formula & symmetry & case & functional & remark & result \\
\hline
palladium & Fm-3m & I in an interstitial position, another low-energy configuration, I with 7 neighboring Pd, 1.79 Å from the closest Pd site of the perfect crystal & RPBE on rescaled r2SCAN geometries & not checked against measurements; run without spin, though r2SCAN would give the crystal moments; the small cell strains the interstitial, raising its energy & relative energy (above r2SCAN's most stable site, which has I next to 10 Pd, host Pd displaced off the lattice sites; without zero-point energy) 0.08 eV \\
TiSi & Pnma & interstitial I, another low site, I takes a site of Si and pushes that atom out, I next to 7 Ti and 3 Si, host Si displaced off the lattice sites, 0.24 Å from the nearest ideal Si site & PBEsol on rescaled r2SCAN geometries & not checked against measurements; the lowest interstitial has a host atom off its site, which may take a high barrier to reach; the small cell strains the interstitial, raising its energy & relative energy (above r2SCAN's most stable site, which has I next to 7 Ti and 4 Si, host Si displaced off the lattice sites; without zero-point energy) 0.10 eV \\
RhSi & Pnma & interstitial Br, another low site, Br takes a site of Si and pushes that atom out, Br next to 6 Rh and 3 Si, host Si displaced off the lattice sites, 0.09 Å from the nearest ideal Si site & RPBE on rescaled r2SCAN geometries & not checked against measurements; the lowest interstitial has a host atom off its site, which may take a high barrier to reach; the small cell strains the interstitial, raising its energy & relative energy (above r2SCAN's most stable site, which has Br next to 6 Rh and 4 Si, host Si displaced off the lattice sites; without zero-point energy) 0.05 eV \\